Simulation summary

[r2SCAN+U] Rb₂TlCrF₆ (Fm-3m): density-of-states mass of conduction electrons = 18 m₀, effective density of states for electrons at T = 300 K = 1.9e+21 cm⁻³, energy distance to the next-lowest conduction band with the same spin orientation = 0.00 eV, effective hole mass for density of states calculations = 43 m₀, effective density of states in the valence band at 300 K = 7e+21 cm⁻³, ΔE to next VB (same spin) = 0.00 eV
[r2SCAN meta-GGA] Na₄Mg₃H₁₀ (I4/mmm): density-of-states mass of conduction electrons = 1.1 m₀, effective density of states for electrons at T = 300 K = 3e+19 cm⁻³, energy difference between the first and second conduction bands = 0.34 eV, effective mass of a hole (m*h) = 1.1 m₀, effective hole mass for density of states calculations = 2.1 m₀, effective density of states in the valence band at 300 K = 7.6e+19 cm⁻³
[r2SCAN meta-GGA] TiFeRuSi (F-43m): density-of-states mass of conduction electrons = 1.9 m₀, effective density of states for electrons at T = 300 K = 6.4e+19 cm⁻³, energy difference between the first and second conduction bands = 0.05 eV, effective mass of a hole (m*h) = 0.40 m₀, effective hole mass for density of states calculations = 0.81 m₀, effective density of states in the valence band at 300 K = 1.8e+19 cm⁻³
[r2SCAN meta-GGA] ThTa₄O₁₂ (I4/mmm): density-of-states mass of conduction electrons = 0.51 m₀, effective density of states for electrons at T = 300 K = 9e+18 cm⁻³, energy difference between the first and second conduction bands = 0.52 eV, effective mass of a hole (m*h) = 3.1 m₀, effective hole mass for density of states calculations = 3.1 m₀, effective density of states in the valence band at 300 K = 1.4e+20 cm⁻³
[r2SCAN meta-GGA] NaTl₂PuF₆ (C2/m): density-of-states mass of conduction electrons = 0.36 m₀, effective density of states for electrons at T = 300 K = 5.4e+18 cm⁻³, energy distance to the next-lowest conduction band with the same spin orientation = 0.50 eV, energy of the opposite-spin conduction band minimum above the CBM = 0.10 eV, effective mass of a hole (m*h) = 23 m₀, effective hole mass for density of states calculations = 7.6 m₀
[r2SCAN meta-GGA] RbNaNiAs₂ (Cmcm): density-of-states mass of conduction electrons = 1.4 m₀, effective density of states for electrons at T = 300 K = 4.1e+19 cm⁻³, energy difference between the first and second conduction bands = 0.10 eV, effective mass of a hole (m*h) = 1.2 m₀, effective hole mass for density of states calculations = 2.8 m₀, effective density of states in the valence band at 300 K = 1.2e+20 cm⁻³
[r2SCAN+rVV10] C13H10Cl5NO (P-1): density-of-states mass of conduction electrons = 4.9 m₀, effective density of states for electrons at T = 300 K = 2.7e+20 cm⁻³, energy difference between the first and second conduction bands = 0.06 eV, effective mass of a hole (m*h) = 22 m₀, effective hole mass for density of states calculations = 11 m₀, effective density of states in the valence band at 300 K = 8.7e+20 cm⁻³
[r2SCAN+rVV10] CuSe6F2 (P-1): density-of-states mass of conduction electrons = 2.9 m₀, effective density of states for electrons at T = 300 K = 1.2e+20 cm⁻³, energy distance to the next-lowest conduction band with the same spin orientation = 0.81 eV, effective mass of a hole (m*h) = 1.9 m₀, effective hole mass for density of states calculations = 3.2 m₀, effective density of states in the valence band at 300 K = 1.4e+20 cm⁻³
[r2SCAN meta-GGA] Mg₂Co₃CrS₈ (R-3m): density-of-states mass of conduction electrons = 1.8 m₀, effective density of states for electrons at T = 300 K = 6.2e+19 cm⁻³, energy distance to the next-lowest conduction band with the same spin orientation = 0.07 eV, effective mass of a hole (m*h) = 5.4 m₀, effective hole mass for density of states calculations = 11 m₀, effective density of states in the valence band at 300 K = 8.7e+20 cm⁻³
[r2SCAN+rVV10] CsRbNaAs (P-3m1): density-of-states mass of conduction electrons = 0.18 m₀, effective density of states for electrons at T = 300 K = 1.9e+18 cm⁻³, energy difference between the first and second conduction bands = 1.78 eV, effective mass of a hole (m*h) = 3.9 m₀, effective hole mass for density of states calculations = 12 m₀, effective density of states in the valence band at 300 K = 1e+21 cm⁻³
[r2SCAN meta-GGA] FeSeS (P2₁3): density-of-states mass of conduction electrons = 0.40 m₀, effective density of states for electrons at T = 300 K = 6.3e+18 cm⁻³, energy difference between the first and second conduction bands = 0.95 eV, effective mass of a hole (m*h) = 7.9 m₀, effective hole mass for density of states calculations = 18 m₀, effective density of states in the valence band at 300 K = 2e+21 cm⁻³
[r2SCAN+rVV10] Cs₃AsO₃S (P2₁/m): density-of-states mass of conduction electrons = 0.46 m₀, effective density of states for electrons at T = 300 K = 7.7e+18 cm⁻³, energy difference between the first and second conduction bands = 0.84 eV, effective mass of a hole (m*h) = 7.8 m₀, effective hole mass for density of states calculations = 6.5 m₀, effective density of states in the valence band at 300 K = 4.2e+20 cm⁻³
[r2SCAN meta-GGA] Rb₂CaZnF₆ (Fm-3m): density-of-states mass of conduction electrons = 0.51 m₀, effective density of states for electrons at T = 300 K = 9e+18 cm⁻³, energy difference between the first and second conduction bands = 2.60 eV, effective mass of a hole (m*h) = 3.1 m₀, effective hole mass for density of states calculations = 19 m₀, effective density of states in the valence band at 300 K = 2.1e+21 cm⁻³
[r2SCAN meta-GGA] Ca2InIrO6 (P21/c): density-of-states mass of conduction electrons = 4.6 m₀, effective density of states for electrons at T = 300 K = 2.5e+20 cm⁻³, energy distance to the next-lowest conduction band with the same spin orientation = 0.01 eV, effective mass of a hole (m*h) = 4.0 m₀, effective hole mass for density of states calculations = 5.7 m₀, effective density of states in the valence band at 300 K = 3.4e+20 cm⁻³
[r2SCAN meta-GGA] AlVO4-type AlPO4 (P-1): density-of-states mass of conduction electrons = 0.50 m₀, effective density of states for electrons at T = 300 K = 8.8e+18 cm⁻³, energy difference between the first and second conduction bands = 1.74 eV, effective mass of a hole (m*h) = 10 m₀, effective hole mass for density of states calculations = 11 m₀, effective density of states in the valence band at 300 K = 8.9e+20 cm⁻³
[r2SCAN+rVV10] AmO₂(IO₃)₂ (P2₁/c): density-of-states mass of conduction electrons = 8.7 m₀, effective density of states for electrons at T = 300 K = 6.5e+20 cm⁻³, energy distance to the next-lowest conduction band with the same spin orientation = 0.00 eV, effective mass of a hole (m*h) = 7.9 m₀, effective hole mass for density of states calculations = 7.8 m₀, effective density of states in the valence band at 300 K = 5.5e+20 cm⁻³
[r2SCAN+rVV10] C₃₂H₃₀S₂ (P-1): density-of-states mass of conduction electrons = 5.6 m₀, effective density of states for electrons at T = 300 K = 3.3e+20 cm⁻³, energy difference between the first and second conduction bands = 1.06 eV, effective mass of a hole (m*h) = 6.4 m₀, effective hole mass for density of states calculations = 7.2 m₀, effective density of states in the valence band at 300 K = 4.9e+20 cm⁻³
[r2SCAN meta-GGA] Pb₂MgTeO₆ (Fm-3m): density-of-states mass of conduction electrons = 0.50 m₀, effective density of states for electrons at T = 300 K = 8.8e+18 cm⁻³, energy difference between the first and second conduction bands = 3.59 eV, effective mass of a hole (m*h) = 1.1 m₀, effective hole mass for density of states calculations = 3.2 m₀, effective density of states in the valence band at 300 K = 1.4e+20 cm⁻³
[r2SCAN meta-GGA] SrCa₅S₆ (C2/m): density-of-states mass of conduction electrons = 1.0 m₀, effective density of states for electrons at T = 300 K = 2.7e+19 cm⁻³, energy difference between the first and second conduction bands = 0.69 eV, effective mass of a hole (m*h) = 0.90 m₀, effective hole mass for density of states calculations = 1.8 m₀, effective density of states in the valence band at 300 K = 5.9e+19 cm⁻³
[r2SCAN meta-GGA] KMgH₂F (P4/mmm): density-of-states mass of conduction electrons = 0.46 m₀, effective density of states for electrons at T = 300 K = 7.8e+18 cm⁻³, energy difference between the first and second conduction bands = 0.43 eV, effective mass of a hole (m*h) = 0.76 m₀, effective hole mass for density of states calculations = 0.85 m₀, effective density of states in the valence band at 300 K = 2e+19 cm⁻³
[r2SCAN+U] AcAl₂CrO₆ (C2/c): density-of-states mass of conduction electrons = 2.9 m₀, effective density of states for electrons at T = 300 K = 1.3e+20 cm⁻³, energy distance to the next-lowest conduction band with the same spin orientation = 0.00 eV, energy of the opposite-spin conduction band minimum above the CBM = 0.94 eV, effective mass of a hole (m*h) = 8.0 m₀, effective hole mass for density of states calculations = 8.7 m₀
[r2SCAN meta-GGA] NaY3SiS7 (P63): density-of-states mass of conduction electrons = 1.5 m₀, effective density of states for electrons at T = 300 K = 4.8e+19 cm⁻³, energy difference between the first and second conduction bands = 0.35 eV, effective mass of a hole (m*h) = 2.1 m₀, effective hole mass for density of states calculations = 2.6 m₀, effective density of states in the valence band at 300 K = 1e+20 cm⁻³
[r2SCAN meta-GGA] KCu₄(PO₄)₃ (P-1): density-of-states mass of conduction electrons = 18 m₀, effective density of states for electrons at T = 300 K = 1.9e+21 cm⁻³, energy distance to the next-lowest conduction band with the same spin orientation = 0.04 eV, energy of the opposite-spin conduction band minimum above the CBM = 0.00 eV, effective mass of a hole (m*h) = 23 m₀, effective hole mass for density of states calculations = 12 m₀
[r2SCAN+rVV10] NaPbScCl₆ (P-31c): density-of-states mass of conduction electrons = 21 m₀, effective density of states for electrons at T = 300 K = 2.4e+21 cm⁻³, energy difference between the first and second conduction bands = 0.00 eV, effective mass of a hole (m*h) = 3.7 m₀, effective hole mass for density of states calculations = 9.0 m₀, effective density of states in the valence band at 300 K = 6.8e+20 cm⁻³